DFT results

stannite copper cobalt tin sulfide
functional: MS2
remark: without LO-TO splitting
ω_max(Γ): 339 cm-1